First-principles data

- tetragonal NiGa2 (space group #139): r2SCAN shear modulus 63.3 GPa, Young's modulus 162 GPa, Poisson ratio 0.28, density 7.40 g/cm³, hydrostatic bulk modulus 123 GPa, universal anisotropy index 0.24
- SrHfWO6 (space group P-31c): r2SCAN field gradient Vzz (Sr) -1.35 ×10²¹ V/m², field gradient's asymmetry (Sr) 0.00, quadrupole coupling size (Sr) 9.97 MHz, highest NQR line (Sr) 1.66 MHz, field gradient Vzz (Hf) 8.77 ×10²¹ V/m², field gradient's asymmetry (Hf) 0.00
- Ca3Cu2Au9 (space group Immm): r2SCAN colour CIELAB (L*) 80, colour CIELAB (a*) 1, colour CIELAB (b*) 5, colour CIELAB (C*) 5
- monoclinic K5AgI6 (space group #12): r2SCAN+rVV10 electrons per atom (filled shells, K 3p) 6.0, band centre from the valence band top (filled shells, K 3p) -12.79 eV, electrons per atom (filled shells, Ag 4d) 10, band centre from the valence band top (filled shells, Ag 4d) -2.07 eV, electrons per atom (filled shells, I 5p) 5.7, band centre from the valence band top (filled shells, I 5p) -1.16 eV